Calculated properties

DD-RSH-CAM run on cubic ordered Mg₀.₁₂₅Zn₀.₈₇₅Se (F-43m), point defect C_Se, ordered alloy, 16e Wyckoff site, mixed Zn3Mg1 coordination shell, average bond length 2.47 Å finished: emission width at 300 K (electron capture at charge 0) = 0.44 eV
HSE06 hybrid DFT run on missing O atom near the interface of amorphous HfO₂ with amorphous In₂O₃, a-In₂O₃ side, 3.7 Å from interface 1, site with 3 In nearest neighbors (remark: one site in one model; a metastable level; the glass itself may hold the carrier; this method missed its lab check) finished: transition level above valence band of amorphous In2O3 (+1/0) = 1.68 eV, transition level below conduction band of amorphous In2O3 (+1/0) = 0.36 eV, transition level above valence band of amorphous HfO2 (+1/0) = 1.92 eV, transition level below conduction band of amorphous HfO2 (+1/0) = 3.64 eV
HISS run on O_i point defect near the interface of a-HfO₂ on a-Al₂O₃, z = 5.8 Å into a-HfO₂ (z = 0 at interface 1), bonding neighbors: q = +2, 3 Hf + 1 O, and q = -2, 4 Hf (remark: one site in one model; the same calculation in HSE06 missed its lab check) finished: transition level above valence band of amorphous HfO2 (+2/0) = 1.57 eV
HSE06 hybrid DFT run on interstitial H near the Al₂SiO₅/GaN(0001) interface, depth 5.0 Å in amorphous Al₂SiO₅ from interface 1 (Ga-polar (0001) GaN/a-Al₂SiO₅), q = +1: bonded to 1 O, q = -1: bonded to 1 Si (remark: one site in one model; the H stays a proton, with its electrons on the stack's own atoms; this method missed its lab check) finished: effective correlation energy U (charge 0) = -4.22 eV
LDA + Kubo-Greenwood on PBEsol geometries run on NiSi (Pnma), randomly placed Al atoms on Si sites, 6.2 per 100 lattice sites, or 12% of the Si sites, atoms at rest, averaged over directions (remark: over 15% unsure, as the sampled cells differ; the extrapolation to zero broadening is over 20% unsure) finished: residual resistivity = 14.9 μΩ cm, residual resistivity per defect concentration = 2.4 μΩ cm per % of sites
a mean-field microkinetic model on rev-vdW-DF2 (worse than guessing on published processes) run on thermal ALD cycle MoO₂Br₂ → purge → SiH₃N(CH₃)₂ → purge for MoSi₂ on Si-terminated MoSi₂(112) of the tetragonal phase, doses: 10 Pa for 2 s then 100 Pa for 10 s, with 5 s purges (remark: this model missed its lab check; some by-products' volatility is assumed; saturation is unsure, as dense layers rebuild the surface; no growth of MoSi2, with solid SiO2 favoured; that may be false, as this functional puts deposition too far uphill) finished: net Mo growth per cycle (300 °C) = 0.00 atoms/nm², net Si growth per cycle (300 °C) = 0.00 atoms/nm²
PBEsol on r²SCAN geometries run on substitutional Hf on the Ru site in amorphous Ru₅₀Zr₅₀, mean across local environments, one per site (remark: not checked against measurements; a learned potential made the glass; only 2 sites gave a value; sites were chosen for an easy hop of the host's atom) finished: barrier to hop into a neighbouring Ru vacancy = 0.86 eV
r2SCAN meta-GGA run on amorphous In-Ga-Zn-O (In:Ga:Zn = 2:3:1), O atom (bonded to 1 In and 2 Ga; 3.91 Å from the defect) at interstitial H (charge -1; as a hydroxyl; nearest metals In at 2.6 Å, Ga at 2.8 Å, In at 2.9 Å, Ga at 3.0 Å and In at 3.1 Å) (remark: not checked against measurements; a learned potential made the glass; metals trap two of the electrons, and in HSE06 such forms are almost never as stable as charge +1; includes a lasting rearrangement of the glass; without the cell's charged background, about 0.2 eV higher per unit of positive charge; with the core hole its sign may differ) finished: initial-state O 1s binding-energy shift (relative to its element's mean in the defect-free film) = -0.10 eV, initial-state O 1s binding-energy shift (relative to the same atom without the defect) = 0.17 eV
r2SCAN meta-GGA run on amorphous In-Zn oxide (In:Zn = 1:2), O atom (bonded to 2 In and 2 Zn; 3.01 Å from the defect) at interstitial H (charge -1; as H on metal; nearest metals Zn at 1.6 Å, Zn at 1.7 Å, Zn at 3.2 Å, Zn at 3.2 Å and Zn at 3.2 Å) (remark: not checked against measurements; a learned potential made the glass; usually not the lowest form at this charge; without the cell's charged background, about 0.2 eV higher per unit of positive charge; with the core hole its sign may differ) finished: initial-state O 1s binding-energy shift (relative to its element's mean in the defect-free film) = 0.21 eV, initial-state O 1s binding-energy shift (relative to the same atom without the defect) = -0.13 eV
PBEsol ΔSCF on r²SCAN+rVV10 geometries run on bare Cu(111), Sn atom (bonded to 4 F) of intact adsorbed SnF4, coverage 1.14 per nm² (remark: not checked against measurements; partly dissociated, with a bond stretched by over 18%) finished: core-level Sn 3d5/2 binding-energy shift (relative to Sn bonded to 4 F in gaseous SnF4, after adding the adsorbate-free surface's work function) = -4.49 eV
r²SCAN+rVV10 run on perovskite BaTiO₃ with 1 Ti replaced by Si in a supercell of 8 formula units, stress-free, space group Cm, pseudocubic axes a ≤ b ≤ c (remark: not checked against measurements; functionals give different forms of the perovskite cell) finished: largest deviation of a cell angle from 90° = 0.6 degrees
harmonic transition-state theory on rev-vdW-DF2 run on reaction TaCp(CO)4* → Ta(cyclo[CCHCHCHCH])(CO)4* + H* on N-terminated ε-TaN(10-11) (remark: this method missed its lab check on barriers; an adsorbate's ring lies on the surface, and has nearly left its metal; a lower path, on which other bonds change too, may exist) finished: log10 of the backward rate constant in s⁻¹ (300 °C, per site at unit coverages) = -4.7
DD-PBE0 on HSE06 geometries run on 4H-SiC, point defect Hg_Si, 4H polytype, charge 0, spin 1, on the hexagonal site of Si, about Cs symmetry, nucleus: C with 4 Si at 1.88 to 1.90 Å, 5.49 Å from the atom with the most spin, mean of 2 alike finished: isotropic ¹³C hyperfine coupling a = 4.97 MHz, axial ¹³C hyperfine coupling b (A∥ = a + 2b) = 4.08 MHz, net spin on the atom (in its Voronoi cell) = 0.071 electrons
PBEsol on HSE06 geometries run on diamond (C), nearest-neighbor V_C–Al_C pair, charge -2, spin 1/2, about C2h symmetry, nucleus: C with 4 C at 1.54 to 1.55 Å, 2.47 Å from the atom with the most spin, mean of 4 alike (remark: not a gapped ground state in this method) finished: isotropic ¹³C hyperfine coupling a = 6.75 MHz, axial ¹³C hyperfine coupling b (A∥ = a + 2b) = 1.32 MHz, net spin on the atom (in its Voronoi cell) = 0.009 electrons
r2SCAN meta-GGA run on rhombohedral LiNbO₃ (R3c), (10-11)-oriented surface, LiNbO₃-structured 16.9 Å slab with O at both surfaces, cut along a corrugated surface whose sides interlock by 0.60 Å, relaxed in a 1×1 cell, for the O atom 1.71 Å below the outermost atom on one face (remark: may depend on the slab's thickness; the slab may have begun to change phase, so it may depend on the thickness) finished: outward displacement from the bulk site = 0.07 Å, lateral displacement from the bulk site = 0.19 Å, Bader charge = -1.19 e, shortest O-Nb distance = 1.877 Å
HSE06 hybrid DFT run on baddeleyite (ZrO₂), point defect Te_O, charge +1, spin 1/2, on the O site with 3 Zr at a mean 2.09 Å, about C1 symmetry, nucleus: O with 3 Zr at 2.07 to 2.22 Å, 3.03 Å from the atom with the most spin (remark: this charge is never the stable one) finished: principal ¹⁷O hyperfine value (smallest in size) = -3.75 MHz, principal ¹⁷O hyperfine value (middle in size) = -3.88 MHz, principal ¹⁷O hyperfine value (largest in size) = -12.3 MHz, core-polarization part of the isotropic ¹⁷O hyperfine coupling = 2.05 MHz
PBE0-D3(BJ) on r²SCAN+rVV10 geometries run on a-Si₂N₂O, reaction Si-O + CH3OH → Si-OCH3 + H-O of one molecule with one Si-O bond, single typical site: bond length 1.64 Å, Si under attack with 1 O and 3 N neighbors, departing O with 2 Si neighbors and a bond angle of 128° (remark: a learned potential made the glass) finished: theoretical gap of the cell at Γ (before the molecule comes) = 5.38 eV, theoretical gap of the cell at Γ (with the molecule beside it, before it reacts) = 5.29 eV
r²SCAN+rVV10 run on iridium(111) carrying a quarter monolayer of oxygen in fcc hollows, (2×2), band of the O-H stretch of weakly hydrogen-bonded OH bonded to two Ir (one mode per cell) at the reacting site after the step Ru(EtCp)2 → C14H17Ru* + H* (Ru(EtCp)2 dissociates at a C-H bond of an ethyl's CH3), 1.0 nm² supercell (remark: such values missed their lab check in r2SCAN+rVV10; the product may have lower forms) finished: harmonic wavenumber = 3622 cm-1, harmonic wavenumber with D in place of H = 2636 cm-1
HSE06//r²SCAN+rVV10 run on Ge(110):H (one H per top Ge atom) after 8.8 nm⁻² of the H is displaced by Cl, removal of one surface atom as GeCl2(g), surface unit cell of 1.36 nm² (remark: not checked against measurements; an upper bound) finished: removal energy (at the easiest site found, with any ligands taken from the surface) = 1.46 eV
r²SCAN-D4//ωB97X-D3(BJ) run on the gas-phase dissociative ionization e⁻ + PH(NEtMe)2 → PH(NEtMe) + NEtMe⁺ (rearranged) + 2 e⁻ (remark: not checked against measurements) finished: thermochemical threshold energy at 0 K = 7.86 eV
LC-ωPBE-D3(BJ)/SMD//B3LYP-D4 run on reaction of the OH⁻ anion with SiF₃–OSi(OH)₃ (model compound for SiO₂) that cleaves the Si–O linkage in water, explicit solvation by 4 further H2O, 1 mol/L etchant, second pathway other than the lowest identified, proceeding associatively (remark: this method missed its lab check) finished: Gibbs energy barrier at 25 °C (largest rise from the reactants or any minimum reached first) = 59.3 kJ/mol
GGA-PBEsol run on Pca2₁ HfO₂ with 12.5% Ce on the cation sites, coherently strained (001) film, -2% biaxial, disorder represented by one Hf₂₈Ce₄O₆₄ quasirandom cell, single ferroelectric domain, 1-axis long, 3-axis parallel to the fluorite-referenced polarization (remark: not checked against measurements) finished: elastic constant C11 = 420 GPa, elastic constant C22 = 392 GPa, elastic constant C33 = 414 GPa, elastic constant C23 = 156 GPa, elastic constant C13 = 149 GPa, elastic constant C12 = 190 GPa
r²SCAN+rVV10 run on OH-terminated α-cristobalite SiO₂(101) with 4.9 single Si-OH groups per nm², band of the rock of CH3 bonded to Si (the highest in wavenumber of 3 such; 3 modes per cell) at the reacting site before the step O-SiMe3* + SiCl4 → O-SiCl3* + SiMe3Cl (earlier: SiMe3(NMe2) binds at O-H and loses NMe2 as HNMe2), 1.6 nm² supercell (remark: such values missed their lab check in r2SCAN+rVV10) finished: harmonic wavenumber of the band's lowest mode = 852 cm-1, harmonic wavenumber of the band's highest mode = 875 cm-1, harmonic wavenumber (as seen by a field normal to the surface) = 875 cm-1, harmonic wavenumber (as seen by a field parallel to the surface) = 855 cm-1
r²SCAN+rVV10//rev-vdW-DF2 run on dissociation of adsorbed SiH₃Br to adsorbed SiH₃ and Br on Sc/Si-terminated ScSi(010) (unit cell with c < a < b) (remark: not checked against measurements) finished: reaction energy (each species adsorbed separately) = -1.32 eV